First-principles data

Within r2SCAN+rVV10, the reaction Si-O + H2S → Si-SH + H-O of one molecule with one Si-O bond in Si22C22O33H66 model of organosilicate glass (SiCOH) with a methyl-to-silicon ratio of 1 (site selected as typical, Si–O distance 1.63 Å, first shell of 3 O and 1 C for the attacked Si and 2 Si for the leaving O, Si–O–Si = 133°) (remark: this method missed its lab check on reaction energies; the glass is a bond-switching model) is found to have an energy change on reaction, starting from the free gas and the gas-free glass (negative when favoured) of 0.80 eV.
CH3NC(CH2)N(ads) → CH2CN(ads) + CH3N(ads) on η2-phase CuAl(001), Al/Cu-terminated, Miller indices referred to axes b < c < a was studied in rev-vdW-DF2 (remark: not checked against measurements), where its reaction energy with each species adsorbed separately equals 0.61 eV.
Within rev-vdW-DF2, decomposition of adsorbed Co(CH2CHCH2)(CO)3 to adsorbed Co(CH2CHCH2)(CO)2 and adsorbed CO on Co/Si-terminated CoSi2(110) (remark: this method puts whole depositions too far uphill; an adsorbed state has a lower form, perhaps behind a barrier) is found to have a reaction energy with each species adsorbed separately of -2.67 eV.
the reaction Hf(MeCp)2* → Hf(MeCp)* + (MeCp)* on Hf/N-terminated HfN(100) was studied in rev-vdW-DF2 (remark: this method puts whole depositions too far uphill), where its reaction energy with each species adsorbed separately equals 0.27 eV.
the reaction CO2* → CO* + O* on Al-terminated NiAl(100) was studied in optB88-vdW//rev-vdW-DF2 (remark: not checked against measurements), where its reaction energy with each species adsorbed separately equals -0.88 eV.
The reaction Se-Se + H2 → Se-H + H-Se of one molecule with one Se-Se bond in GeSe2 (amorphous) (at one 2.31 Å bond picked for a low transition state and for a low product, with the attacked Se bonded to 1 Se and 1 Ge, and the leaving Se to 1 Se and 1 Ge at an angle of 100° to the bond) was studied in rev-vdW-DF2 on r2SCAN+rVV10 geometries (remark: the same calculation in r2SCAN+rVV10 missed its lab check on reaction energies; a learned potential made the glass), where its energy change on reaction, starting from the free gas and the gas-free glass (negative when favoured) equals -0.10 eV.
Within rev-vdW-DF2, the dissociation of adsorbed H2O into OH* and H* on Ru(10-15) carrying 0.6 p-cymene per nm² (1.69 nm² cell, cymene: p-cymene) (remark: not checked against measurements; the search may have missed a lower arrangement of the layer) is found to have a reaction energy with each species adsorbed separately of -0.88 eV.
Within rev-vdW-DF2//r2SCAN+rVV10, the etch step (*Si)GeF3 + HF(g) → *SiH + GeF4(g) (HF breaking the last Ge-Si back bond; once the site has reacted with 2 HF) on Si0.5Ge0.5(100)-(2×1), with one H on each dimer atom (at the Ge that starts bonded to F at 1.73, F at 1.75, F at 1.75 and Si at 2.39 Å, whose 2.39 Å bond breaks, 1.22 nm² cell) (remark: not checked against measurements; may include the relief of strain in an etched pit; one random arrangement of the alloy) is found to have an energy of the separated products relative to the separated reactants of 0.33 eV, an energy change on forming the adsorbed products from the separated reactants of 0.02 eV and a desorption energy of the gas-phase product of 0.31 eV.
the splitting of adsorbed Ta(CH3)2(NH3)Cl2 into adsorbed Ta(CH3)2(NH2)Cl2 and one hydrogen adatom on the nitrogen-terminated (10-11) plane of epsilon-phase TaN was studied in optB88-vdW//rev-vdW-DF2 (remark: this method puts whole depositions too far uphill; a bond is so stretched that an adsorbate may be little more than its pieces), where its reaction energy with each species adsorbed separately equals -1.26 eV.
SiBrN(CH3)2* → SiN(CH3)2* + Br* on the Mo/Si-terminated (110) surface of tetragonal MoSi2 was studied in rev-vdW-DF2 (remark: not checked against measurements), where its reaction energy with each species adsorbed separately equals -0.17 eV.
the dissociation AlCl* → Al* + Cl* on Al/Ru-terminated RuAl(110) was studied in RPBE//rev-vdW-DF2 (remark: this method puts whole depositions too far uphill), where its reaction energy with each species adsorbed separately equals 0.73 eV.
the dissociation of adsorbed SiI3N(CH3)2 to adsorbed N(CH3)2 and SiI3 on Si-terminated HfSi(210) (lattice constants b < c < a) was studied in rev-vdW-DF2 (remark: not checked against measurements; an adsorbate has partly split), where its reaction energy with each species adsorbed separately equals -0.53 eV.